Y6CN2 in C2/m, (40-1) surface / DFT (r2SCAN) / specific surface energy: 1.19 J/m²
HgZnSn2Sb4 in I-4, (121) surface / r2SCAN+rVV10 / specific surface energy: 0.55 J/m²
barium iridium oxide Ba5Ir6O18 in Im-3, (110) slab / DFT (r2SCAN) / specific surface energy: 0.72 J/m²
scandium niobium phosphide ScNbP in Pnma, (101) slab / DFT (r2SCAN) / specific surface energy: 1.75 J/m²
NbVCr in Imma, (011) surface / DFT (r2SCAN) / specific surface energy: 2.96 J/m²
BeGeSbP in Cc, (021) slab / DFT (r2SCAN) (remark: may be polar) / specific surface energy: 0.84 J/m²
Sc3NiSi3 in C2/m, (20-1) surface, no spin / DFT (r2SCAN) / specific surface energy: 1.26 J/m²
Cu2ZnGeTe2S2 in P1, (01-1) slab / r2SCAN+rVV10 / specific surface energy: 0.59 J/m²
Lu2In in P63/mmc, (10-12) surface / DFT (r2SCAN) / specific surface energy: 1.22 J/m²
indium selenide In5Se8 in F-43m, (110) slab / r2SCAN+rVV10 / specific surface energy: 0.32 J/m²
tin selenide Sn5Se7 in C2/m, (001) slab / DFT (r2SCAN) / specific surface energy: 0.11 J/m²
hcp Gd in P63/mmc, (10-12) surface / DFT (r2SCAN) / specific surface energy: 1.05 J/m²
copper magnesium indium sulfide CuMg2InS4 in I-42m, (110) slab / r2SCAN+rVV10 / specific surface energy: 0.72 J/m²
ilmenite-type CoTiO3, (0001) slab / DFT (r2SCAN) / specific surface energy: 0.95 J/m²
Ta-Pd compound TaPd5 in Cmmm, (131) slab / DFT (r2SCAN) / specific surface energy: 1.73 J/m²
barium cadmium germanide BaCd4Ge2 in Cmmm, (061) slab / DFT (r2SCAN) (remark: perhaps lowered by a distortion) / specific surface energy: 0.60 J/m²
Al2SbAs in P-4m2, (110) surface / DFT (r2SCAN) / specific surface energy: 0.92 J/m²
Cu2InBS4 in I-4, (110) slab / DFT (r2SCAN) / specific surface energy: 0.86 J/m²
Hf-Cu-Ga compound Hf2CuGa3 in P3m1, (11-20) slab / DFT (r2SCAN) / specific surface energy: 1.55 J/m²
palmierite-type Ba3V2O8, (0001) slab / DFT (r2SCAN) / specific surface energy: 0.56 J/m²
lithium iodide LiI in P6_3mc, (11-20) slab / r2SCAN+rVV10 / specific surface energy: 0.22 J/m²
yttrium rhenium carbide Y2ReC2 in Pnma, (011) slab / DFT (r2SCAN) / specific surface energy: 1.78 J/m²
Ca-Ag compound Ca2Ag5 in Ibam, (021) slab / DFT (r2SCAN) / specific surface energy: 0.78 J/m²
Zn2TiON2 in P6_3mc, (10-11) slab / DFT (r2SCAN) (remark: may be polar) / specific surface energy: 1.83 J/m²